{"formula": "SiFI2(ads) → SiFI(ads) + I(ads) on C54-TiSi2(131) (Si/Ti termination, a < b < c)", "xc": "optB88-vdW//rev-vdW-DF2", "remark": "the same calculation in rev-vdW-DF2 missed its lab check; the barrier may be far too high, as the path may not begin at the reactant's lowest pose", "intrinsic activation energy of the surface step, from the adsorbed reactant [eV]": 0.26}
{"formula": "Rh(CH2CHCH2)3* → Rh(CH2CHCH2)2(CH2CHCH)* + H* on Rh(111) precovered with 5.7 NH/nm²", "case": "lateral cell area: 1.57 nm²", "xc": "r2SCAN+rVV10//rev-vdW-DF2", "remark": "the same calculation in rev-vdW-DF2 missed its lab check on clean surfaces' barriers; the barrier may be too low, as DFT didn't follow the whole path; DFT didn't follow the whole path; the slab's lower magnetic state isn't used", "intrinsic activation energy of the surface step, from the adsorbed reactant [eV]": 0.68}